Computed values

* cubic magnesium silicofluoride (MgSiF<sub>6</sub>) (space group Fm-3m, No. 225): r2SCAN D<sub>calc</sub> 2.823 g/cm^3, mean nearest-neighbor separation 1.722 Å, unit-cell parameter a 7.315 Å, mean Mg-site bond distance (CN = 6) 1.971 Å
* hexagonal O1 Sc2 Ti1 (space group P6<sub>3</sub>/mmc, No. 194): PBEsol E<sub>f</sub> -1.49 eV/atom
* tetragonal Mo3 Nb5 (space group P4/mmm, No. 123), +2% biaxial strain in the (100) plane: PBEsol (remark: without LO-TO splitting) highest phonon wavenumber at q = 0 (without LO–TO splitting) 244 cm^-1
* chalcopyrite CuGaTe2 (space group I-42d): r²SCANh computed energy gap 1.27 eV; vs experimental value: band gap 1.23 eV (chalcopyrite)
* orthorhombic Ag2 Se4 Si1 Zn1 (space group Pmn2<sub>1</sub>, No. 31): PET-OMat-S+D3(BJ) (machine-learned potential) average volume per atom 23.8 Å³/atom
* rhombohedral Cs1 La1 Te2 (space group R3m, No. 160), +2.4% uniaxial strain along [11-20], other dimensions held: HSE06 computed energy gap 2.38 eV
* rhombohedral Se1 Te1 Y2 (space group R3m, No. 160), +0.75% uniaxial strain along [11-20]: r²SCAN+SOC (remark: doubtful) average Fermi velocity 2.866 10⁵ m/s
* rhombohedral Gd1 Na1 Se2 (space group R-3m, No. 166), -0.8% biaxial strain in the (0001) plane: HSE06 (remark: without LO-TO splitting) highest phonon wavenumber at q = 0 (without LO–TO splitting) 190 cm^-1